{"compound": "As1 Ge5 P5 Si1", "space_group": "Cm", "method": "LDA", "hole mass (harmonic mean over directions) [m_e]": 0.270}
{"compound": "A15 Nb3Pt", "space_group": "Pm-3n", "method": "PET-OMAD-S (machine-learned potential)", "shear modulus (Hill average) [GPa]": 75.50, "Young's modulus (Hill average) [GPa]": 200.9, "elastic constant C11 [GPa]": 343.0, "elastic constant C12 [GPa]": 124.8, "elastic constant C44 [GPa]": 58.78, "Poisson's ratio (Hill average)": 0.331}
{"compound": "Mg1 Se2 Zn1", "space_group": "R3m", "system": "(11-20)-oriented surface, 8.3 Å thick", "method": "PBE+D3", "calculated smallest direct gap [eV]": 2.227}
{"compound": "InGaN2", "space_group": "Pmc21", "system": "(010) surface, 11.7 Å film", "method": "PBEsol", "ionization potential [eV]": 5.16}
{"compound": "Ga1 In1 S2", "space_group": "P63mc", "system": "ultrathin sheet, thickness of 2 layers", "method": "r2SCAN+D3(BJ)", "mean distance to the nearest neighbour [Å]": 2.429, "height between the outermost atoms [Å]": 12.91, "mean spacing of the layers [Å]": 8.023}
{"compound": "In1 Rb1 Te2", "system": "(101) thin film, thickness ~8 Å, Au replacing the outermost Rb atoms", "method": "TPSS", "electron affinity [eV]": 3.96}
{"compound": "SrNi2Ge2", "space_group": "I4/mmm", "system": "(101) surface, 3.8 Å film", "method": "PBEsol", "mean distance to the nearest neighbour [Å]": 2.387, "distance between the film's outermost nuclei [Å]": 3.131, "shortest distance between two atoms [Å]": 2.256}
{"compound": "Fe2 Ni3 Pt3", "space_group": "P4mm", "method": "WC", "density of states within about 0.4 eV of the Fermi level [states/eV per atom]": 0.920, "spin polarisation near the Fermi level [%]": -48.27, "largest spin moment on one atom [μB]": 3.047}
{"compound": "wolfram (W)", "system": "neutral carbon interstitial, 32 atoms per supercell", "method": "PBE", "largest shift of a host atom [Å]": 0.354}
{"compound": "tetragonal sodium tetrahydridoborate", "space_group": "P42/nmc", "system": "(001)-oriented surface, 5.8 Å thick", "method": "HSE06", "ionization potential [eV]": 7.71}
{"compound": "Al2 Ru4 Ta1 Ti1", "space_group": "R-3m", "method": "PBEsol", "density of states within about 0.2 eV of the Fermi level [states/eV per atom]": 0.555, "shear modulus (Hill average) [GPa]": 112.8, "Young's modulus (Hill average) [GPa]": 293.0, "elastic constant C11 [GPa]": 393.4, "elastic constant C12 [GPa]": 167.5, "elastic constant C13 [GPa]": 166.4}
{"compound": "ZrGe2SiO8", "space_group": "Pm", "method": "r2SCAN", "electron effective mass [m_e]": 0.56}